Calculated properties

At the ωB97M-V//r²SCAN+rVV10 level, ZrCl₄/Ge(100)-(2×1)-H (one H bonded to each dimer atom) (undissociated, 0.78 molecules/nm²) (remark: not checked against measurements) shows an adsorption energy, defined as E(adsorbate/surface) − E(surface) − E(free adsorbate) of -0.70 eV.

According to rev-vdW-DF2//r²SCAN+rVV10, HfCl₄ on fluorinated α-Al₂O₃(0001) with 15.3 bridging F/nm² (undissociated, 0.73 molecules/nm²) (remark: not checked against measurements) has an adsorption energy, defined as E(adsorbate/surface) − E(surface) − E(free adsorbate) of -0.30 eV.

According to HSE06-D3//r²SCAN+rVV10, NH3 adsorbed on bare monoclinic ZrO2(-111) (coverage 0.75 per nm², intact) has an adsorption energy, defined as E(adsorbate/surface) − E(surface) − E(free adsorbate) of -1.30 eV.

According to optB88-vdW//rev-vdW-DF2, HBr on Si-terminated TiSi(210) (b < c < a setting) (remark: the same calculation in rev-vdW-DF2 missed its lab check) has an energy of adsorption (negative = exothermic) of -0.56 eV.

At the ωB97M-V//r²SCAN+rVV10 level, Hf(NEtMe)4 adsorbed on amorphous SiO2 with 2.1 OSiMe3 and 2.1 OH per nm² (undissociated, 0.69 molecules/nm²) (remark: not checked against measurements; one small patch, and a learned potential made the glass; the surface is metastable, as it has a lower form) shows an adsorption energy, defined as E(adsorbate/surface) − E(surface) − E(free adsorbate) of -1.11 eV.

According to RPA@PBEsol//r²SCAN+rVV10, NH₃ on the unpassivated (111) face of bixbyite-phase Y₂O₃ (undissociated, 0.52 molecules/nm²) (remark: not checked against measurements) has an adsorption energy, defined as E(adsorbate/surface) − E(surface) − E(free adsorbate) of -0.90 eV.

According to optB88-vdW//rev-vdW-DF2, CH₃CHCH₂/TiN(100) with mixed N/Ti termination (remark: the same calculation in rev-vdW-DF2 missed its lab check) has an energy of adsorption (negative = exothermic) of -0.62 eV and a formation energy referenced to gas-phase CH₄ and H₂ of 2.18 eV.

At the r²SCAN+rVV10 level, NH₃ on GaN(0001) with 0.75 F per top Ga atom (undissociated, 0.95 molecules/nm²) (remark: not checked against measurements; the slab has an unscreened polarization field; a bond of the surface opens) shows an adsorption energy, defined as E(adsorbate/surface) − E(surface) − E(free adsorbate) of -2.56 eV.

At the HSE06-D3//r²SCAN+rVV10 level, adsorbed PH₃ on a fluorinated monoclinic HfO₂ (1̄11) surface carrying 18.3 F atoms per nm² (undissociated, 0.76 molecules/nm²) (remark: not checked against measurements; the surface is metastable, as it has a lower form; a bond of the surface opens) shows an adsorption energy, defined as E(adsorbate/surface) − E(surface) − E(free adsorbate) of -0.80 eV.

According to RPBE, NH₃ adsorbed on Mo(110)-(2×1)-O with 0.5 ML O in threefold hollows (undissociated, 0.89 molecules/nm²) (remark: not checked against measurements) has an adsorption energy, defined as E(adsorbate/surface) − E(surface) − E(free adsorbate) of -0.57 eV.

According to r²SCAN+rVV10//rev-vdW-DF2, CH₃(ads) on Ru(0001) with an initial EtCp coverage of 1.3 per nm² (surface cell area 1.59 nm²) (remark: the same calculation in rev-vdW-DF2 missed its lab check on clean surfaces) has an energy of adsorption (negative = exothermic) of -2.28 eV.

According to HSE06-D3//r²SCAN+rVV10, NF₃ on pristine rutile-type TiO₂(110) (undissociated, 0.87 molecules/nm²) (remark: not checked against measurements; depends on the slab's thickness) has an adsorption energy, defined as E(adsorbate/surface) − E(surface) − E(free adsorbate) of -0.40 eV.